Computed values

Task: estimate the HSE06 result for H interstitial near the interface of SiO2 on both c-plane faces of 4H-SiC (model no. 3) (2.0 Å into the amorphous SiO2 from interface 2, the C face, (000-1), of 4H-SiC against SiO2, bonded to 1 C at charge +1, bonded to 1 C at charge -1, Fermi level at the VBM of 4H-SiC, against H2 molecules) (remark: one site in one model; includes a wider rearrangement of the stack; its rebonding leaves an atom further out short of a bond; the H stays a proton, with its electrons on the stack's own atoms; not checked against measurements).
Answer: formation energy, charge state 0 0.96 eV

Task: estimate the r2SCAN+rVV10//rev-vdW-DF2 result for CHOH on Mo(110) with 4.5 preadsorbed N(CH3)2 per nm² (1.12 nm² surface supercell) (remark: the same calculation in rev-vdW-DF2 missed its lab check on clean surfaces).
Answer: ΔE_form with CH4, H2O and H2 gases as the energy reference 1.30 eV

Q: What does r2SCAN give for Si on Hf's site near the interface of monoclinic HfO2(001) on amorphous SiO2 (5.8 Å into the monoclinic HfO2 from interface 1, at a site bonded to 7 O, Fermi level at the VBM of monoclinic HfO2, against Si and hcp Hf) (remark: one site in one model; its depth differs with its charge; not checked against measurements)?
A: The formation energy, charge state +1 is 4.53 eV.

Q: What does HISS give for an As vacancy close to the interface between Al2O3 and the As-terminated GaAs(001) surface (6.5 Å into the GaAs from interface 1, the upper As-terminated (001) face of GaAs against Al2O3, at a site bonded to 4 Ga, Fermi level at the VBM of GaAs, against grey As) (remark: one site in one model; not checked against measurements)?
A: The formation energy, charge state +3 is 3.02 eV, the formation energy, charge state +2 is 3.26 eV, the formation energy, charge state +1 is 3.14 eV and the formation energy, charge state 0 is 4.14 eV.

Q: What does HISS give for F_i defect in amorphous Ga-Zn oxide, cation ratio Ga:Zn = 1:1 (site where it relaxes to a fluoride ion in the -1 charge state, d(F–Zn) = 2.01, 2.03, 2.43 Å, EF = EC, μ_F = ½E(F2)) (remark: a learned potential made the glass; not checked against measurements; one site in one model; includes a lasting rearrangement of the glass)?
A: The formation energy of the defect in the -1 charge state is -4.96 eV.

Task: estimate the HSE06+D3(BJ) result for interstitial hydrogen close to the interface of a-Al2O3 on 1L WSe2 (4.8 Å into the amorphous Al2O3 from interface 1, bonded to 1 O at charge +1, bonded to 2 Al at charge -1, Fermi level at the VBM of monolayer WSe2, against H2 molecules) (remark: one site in one model; not checked against measurements).
Answer: formation energy, charge state +1 -0.80 eV

Task: estimate the RPBE//rev-vdW-DF2 result for Ru(Me-amd)2 adsorbed on Al/Ru-terminated RuAl(110) (Me-amd: N,N'-dimethylacetamidinate) (remark: the same calculation in rev-vdW-DF2 missed its lab check).
Answer: formation energy w.r.t. Ru(s) + CH4(g) + NH3(g) + H2(g) 10.99 eV

Task: estimate the r2SCAN+rVV10//rev-vdW-DF2 result for HfHF adsorbed on the Hf/N-terminated HfN(100) surface (remark: the same calculation in rev-vdW-DF2 missed its lab check).
Answer: formation energy referenced to solid hafnium and HF gas -2.37 eV

Task: estimate the HISS result for oxygen vacancy near the HfO2/GaN(0001) interface (3.3 Å deep in a-HfO2 on Ga-face GaN (0001), interface 1, 4 Hf neighbours, Fermi level at the GaN valence-band maximum, chemical potential from the O2 molecule) (remark: one site in one model; not converged with the cell's size; not checked against measurements).
Answer: formation energy, charge state 0 6.90 eV and formation energy, charge state -2 15.54 eV

Task: estimate the HISS result for interstitial H near the interface of SiO2 on the polar faces of Al0.25Ga0.75N (2.6 Å into the Al0.25Ga0.75N from interface 2, the N face, (000-1), of Al0.25Ga0.75N against SiO2, bonded to 1 N at charge +1, bonded to 3 Al at charge -1, Fermi level at the VBM of Al0.25Ga0.75N, against H2 molecules) (remark: one site in one model; its depth differs with its charge; not checked against measurements).
Answer: formation energy, charge state -1 5.08 eV

Q: What does r2SCAN+rVV10//rev-vdW-DF2 give for SiH2Cl adsorbed on Ru/Si-terminated CsCl-type RuSi(110) precovered with 16.5 Ru per nm² (0.97 nm² surface supercell) (remark: the same calculation in rev-vdW-DF2 missed its lab check on clean surfaces; the program warned about an electronic state; an adsorbed state may be short-lived)?
A: The ΔE_form with SiH4, HCl and H2 gases as the energy reference is -3.10 eV and the change in adsorption energy relative to the clean surface (positive = weaker binding) is -0.72 eV.

Q: What does RPBE//rev-vdW-DF2 give for cyclo[CCH2CH2CHCHCH2CH2CH] adsorbed on Ir (211) pre-dosed with 3.7 O per nm² (1.09 nm² surface supercell) (remark: the same calculation in rev-vdW-DF2 missed its lab check on clean surfaces)?
A: The ΔE_form (ref. CH4(g) and H2(g)) is 9.41 eV and the change in adsorption energy relative to the clean surface (positive = weaker binding) is 1.26 eV.

Q: What does RPBE//rev-vdW-DF2 give for c-CCHCHCHCH on Ti5Si3(0001) with mixed Si/Ti termination (remark: the same calculation in rev-vdW-DF2 missed its lab check; the program warned about an electronic state)?
A: The ΔE_form (ref. CH4(g) and H2(g)) is 5.99 eV.

Task: estimate the RPBE//rev-vdW-DF2 result for NiCl_ad on the NiSi(111) facet terminated by both Ni and Si and already bearing N(CH3)2 at a surface density of 3.5 nm⁻² (1.16 nm² surface supercell) (remark: the same calculation in rev-vdW-DF2 missed its lab check on clean surfaces).
Answer: formation energy referenced to solid Ni and gas-phase HCl and H2 -1.05 eV and change in adsorption energy relative to the clean surface (positive = weaker binding) 0.57 eV

Task: estimate the r2SCAN+rVV10//rev-vdW-DF2 result for Cu(dmap) adsorbed on Al/Cu-terminated η2-CuAl(001) (axes b < c < a) (dmap: 1-dimethylamino-2-propoxide) (remark: the same calculation in rev-vdW-DF2 missed its lab check).
Answer: formation energy (reference states: Cu(s), CH4(g), H2O(g), NH3(g), H2(g)) 3.14 eV

Q: What does optB88-vdW//rev-vdW-DF2 give for Rh(CH2CHCH2)(CH2CHCH) adsorbed on Rh(100) (remark: the same calculation in rev-vdW-DF2 missed its lab check)?
A: The formation energy referenced to solid Rh and gas-phase CH4 and H2 is 4.32 eV.